DFT results

compound & space group & case & expt. & functional & remark & result \\
\hline
LiYAg2Sb2 & P-3m1 & - & - & r2SCAN meta-GGA & - & shear modulus 24 GPa; Young's modulus 64 GPa \\
Sr3Ru2O7(100) surface & Cmc21 & - & - & r2SCAN meta-GGA & on (100), next to O and Sr & barrier to splitting adsorbed H2 in r2SCAN 0.24 eV; barrier to splitting gaseous H2 in r2SCAN 0.146 eV; energy of H2's fragments side by side in r2SCAN 0.13 eV; transition-state energy for splitting H2 in r2SCAN 0.15 eV \\
ordered Zr0.5Ti0.5N & R-3m & - & - & r2SCAN meta-GGA & - & shear modulus 168 GPa; Young's modulus 418 GPa \\
BaSn3O4 & P-3m1 & - & - & r2SCAN+rVV10 & - & hole self-trapping energy 0.06 eV; depth of the self-trapped hole's level 0.69 eV; depth of the level of a hole self-trapped on O 0.00 eV \\
alpha-Ga2O3(0001) surface & - & slab: large & - & the study of adsorption in HSE06 (starting from r2SCAN's structures) & - & adsorption energy of F by HSE06 1.64 eV \\
Ca15PbGe16O48 & Cm & - & - & r2SCANh & - & energy of formation -2.41 eV/atom \\
Mg3P2 & Ia-3 & no spin & Mg3P2 (Ia-3): density 2.05 g/cm³ & r2SCAN meta-GGA & - & density 2.07 g/cm³; cohesive energy 3.20 eV/atom \\
weberite-type Cd2Sb2O7 & - & - & - & HSE06 hybrid DFT & - & calculated least direct gap 2.58 eV; calculated band gap with spin-orbit coupling 2.58 eV; density 7.06 g/cm³; energy above competing phases 11 meV/atom \\